First-principles data

1. Sr₂Ni₂Pd₄Sn [C2]: r2SCAN density of states within about 0.4 eV of the Fermi energy 0.571 states/eV per atom, Voigt–Reuss–Hill shear modulus 27.71 GPa, E_Hill 75.82 GPa, mixing energy relative to Sr₂Pd₆Sn and Sr₂Ni₆Sn in the C2/m structure 26.22 meV/atom, Voigt-Reuss-Hill Poisson ratio ν_VRH 0.368, polycrystalline longitudinal elastic wave velocity vl 4.047 km/s
2. Hf₃Ti₂Sb₃ [P6₃/mcm]: HISS density of states within about 0.4 eV of the Fermi energy 0.567 states/eV per atom
3. ZrPdIn₂ [P4/mmm], Zr(Pd)⁰, 32 atoms per supercell: HSE06 density of states within about 0.4 eV of the Fermi energy 0.383 states/eV per atom
4. MgTaRu₂ [Fm3̄m], Hf(Ta), 25% Hf substitution: LAK (remark: doubtful: differences from other cells or methods may come from unequal k-meshes, smearings or other settings) density of states within about 0.4 eV of the Fermi energy 0.788 states/eV per atom
5. Ti₆Rh₇Al₁₆ [Fm3̄m], Nb(Ti), substitution level 1/6: r2SCAN-L density of states within about 0.4 eV of the Fermi energy 0.460 states/eV per atom
6. WIr₂Al [P4/mmm]: LDA density of states within about 0.4 eV of the Fermi energy 0.296 states/eV per atom
7. Co₃Pd₂Ni₃ [P3m1], Fe(Ni) (site 2 of 3), 16.7% Fe substitution: PBEsol density of states within about 0.4 eV of the Fermi energy 1.182 states/eV per atom, spin polarization near EF -65.33 %, total spin moment ms of the cell 17.51 μ_B, max. atomic spin moment ms 2.609 μ_B
8. L12 TaIr3 [Pm-3m], Au substituting for Ir, 1 in 24: PBEsol density of states within about 0.4 eV of the Fermi energy 0.386 states/eV per atom